DFT results

Crystal & Symmetry & Case & Functional & Mean atomic volume [Å3/atom] \\
\hline
HfSiC2 & #186 & - & PET-OMAD-S (machine-learned potential) & 13 \\
CAl4Cl6O & #160 & under 1 GPa pressure & HSE06+D3 & 25 \\